Computed values

Formula  Symmetry  System  Functional  Remark  Result
tetragonal ScLiK₂Cl₆  I4/m  -  hybrid DFT (HSE06)  -  computed max. energy gap near E_F 5.506 eV; computed highest occupied to lowest unoccupied eigenvalue gap 5.506 eV
tetragonal AuPtW(110)  P4/nmm  t_film = 9.8 Å  optB88-vdW  -  density of states within about 0.2 eV of the Fermi energy 0.628 states/eV per atom
Y4SiSeS2  P2/m  neutral Se vacancy, 32-atom cell  optB88-vdW  -  density of states within about 0.4 eV of the Fermi energy 0.364 states/eV per atom
monoclinic Cr₂MnAg₂S₆(010)  C2/m  t_film = 10.2 Å  HISS  -  IP 6.1 eV
Cd5Zn3S7Se  P3m1  neutral Se-on-S antisite (site 7 of 7), 48-atom cell  DFT (PBEsol)  -  computed max. energy gap near E_F 0.683 eV; computed highest occupied to lowest unoccupied eigenvalue gap 0.683 eV
tetragonal HgAg₂SiSe₄(100)  I4̄2m  t_film = 11.7 Å  hybrid DFT (HSE06)  -  electron affinity 4.8 eV
cubic RuCr₂  Fd3̄m  neutral chromium-on-ruthenium antisite defect, calculated in a cell of 24 atoms  MS2  -  density of states within about 0.4 eV of the Fermi energy 0.929 states/eV per atom
trigonal AlGa₂Ni₂(112̄0)  P3̄m1  t_film = 8.0 Å  TASK  -  density of states within about 0.2 eV of the Fermi energy 0.369 states/eV per atom
orthorhombic Au₅Ta(010)  Amm2  t_film = 4.2 Å  DFT (PBEsol)  -  average nearest-neighbor distance 2.712 Å; film thickness (nucleus to nucleus) 2.811 Å; separation of the closest pair of atoms 2.413 Å
monoclinic Sn₂CdO₂Br₂  C2/m  -  r2SCAN-L  -  computed lowest direct band-gap energy E_dir 2.259 eV
tetragonal RuTa₅(110)  P4/mmm  t_film = 9.1 Å  hybrid DFT (HSE06)  -  density of states within about 0.2 eV of the Fermi energy 0.768 states/eV per atom
tetragonal Cu₄LaAsP₂  P4/nmm  neutral lanthanum vacancy defect, vs. pure elements, 32 atoms/cell  WC  doubtful: it includes the strain energy of another functional's geometry  E_f 4.3 eV
monoclinic Zn₉Cu₂Hf₃  C2/m  neutral zinc-on-hafnium antisite defect (18-fold site), calculated in a cell of 28 atoms  DFT (r2SCAN)  -  density of states within about 0.4 eV of the Fermi energy 0.401 states/eV per atom
monoclinic Ba₃NF₃(010)  P2₁/m  t_film = 8.0 Å  DFT (LDA)  doubtful: it includes the strain energy of another functional's geometry  surface energy per unit area 0.8 J m-2
monoclinic SnGe₂Te₃  Cm  -  DFT (r2SCAN)  -  lattice parameter a 7.907 Å; cell length b 4.279 Å; unit-cell parameter c 21.18 Å
Pt4Mg5Ga  C2/m  -  r2SCAN+SOC  doubtful: it includes the strain energy of another functional's geometry  excess enthalpy over a mechanical mixture of P3̄m1 Pt₂Mg₃ and P3̄m1 Pt₂Ga₃ -18.42 meV/atom
TaNbW6  Imm2  (010) surface, 4.5 Å film  r2SCAN+SOC  -  work function 4.7 eV
tetragonal CoCr₈(110)  I4/mmm  t_film = 11.9 Å  PBEsol+DMFT  -  highest long-lived on-site d-electron moment in the paramagnetic (PM) phase 1.218 Bohr magnetons; max. d-shell μ_inst 2.468 Bohr magnetons; quasiparticle mass enhancement 2.017
VCuAl  -  (001) film, about 8 Å thick, with Mn for the outermost Cu  DFT (PBEsol)  -  work function 3.9 eV
Fr4RbBr5  Immm  (100) surface, 10.2 Å film  r2SCAN+rVV10  -  computed band gap 4.1 eV
orthorhombic ordered CdS₀.₂₅Te₀.₇₅  Pmm2  substitutional chlorine on the tellurium site (site 2 of 2), 1 out of 12  r2SCAN+rVV10  -  substitutional energy 0.2 eV
trigonal LiIO₃  P3  neutral hydrogen interstitial, calculated in a cell of 30 atoms  DFT (r2SCAN)  -  largest displacement magnitude among host-lattice atoms 0.434 Å
rhombohedral NiSr₄O₆  R3̄c  substitutional selenium on the oxygen site, x_Se = 8.33%  DFT (r2SCAN)  doubtful: the moment doesn't fit the electron count, so bands are partly filled on this k-mesh  computed max. energy gap near E_F 0.597 eV; computed highest occupied to lowest unoccupied eigenvalue gap 0.000 eV
orthorhombic NbTaGe  Pnma  -  rev-vdW-DF2  -  density of states within about 0.4 eV of the Fermi energy 0.403 states/eV per atom
NiAl2O4  I41/amd  P substituting for Al, 1 in 8  DFT (r2SCAN)  -  density of states within about 0.4 eV of the Fermi energy 0.192 states/eV per atom; spin polarization near the Fermi level -99.99 %; total magnetic moment per cell 6 Bohr magnetons; max. atomic spin moment m_s 1.390 Bohr magnetons
rhombohedral SbAs₃Ag₄Se₈  R3̄m  -  DFT (r2SCAN)  -  density of states within about 0.4 eV of the Fermi energy 0.133 states/eV per atom
orthorhombic CuPtLa₂Mg₄  Amm2  -  DFT (PBEsol)  -  lattice parameter a 8.186 Å; cell length b 4.333 Å; unit-cell parameter c 10.25 Å; density ρ 5.791 g cm⁻³; average nearest-neighbor distance 2.819 Å; mean bond length at the La site for 13-fold coordination 3.339 Å
rhombohedral Sn₄Co₃  R3̄m  neutral tin vacancy defect (6-fold site), calculated in a cell of 28 atoms  DFT (r2SCAN)  -  density of states within about 0.4 eV of the Fermi energy 0.649 states/eV per atom; spin polarization near the Fermi level -35.19 %; total magnetic moment per cell 10.72 Bohr magnetons; max. atomic spin moment m_s 1.506 Bohr magnetons
trigonal Co₂Si₃(0001)  P3̄m1  t_film = 13.9 Å  HLE17  -  density of states within about 0.2 eV of the Fermi energy 0.319 states/eV per atom; spin polarization near the Fermi level 33.64 %; max. atomic spin moment m_s 0.591 Bohr magnetons
tetragonal CrBa₃O₅  I4/mcm  neutral chromium vacancy defect, calculated in a cell of 36 atoms  hybrid DFT (HSE06)  doubtful  computed max. energy gap near E_F 0.759 eV
orthorhombic Bi₃Sr₂Ba₂LiO₁₂  Fmmm  -  hybrid DFT (HSE06)  -  CBM effective mass 0.34 m_0
tetragonal AlCoV₂  I4/mmm  neutral vanadium vacancy defect (next to 4 Al, 2 Co and 8 V), vs. pure elements, 32 atoms/cell  DFT (LDA)  doubtful: it includes the strain energy of another functional's geometry  E_f 2.8 eV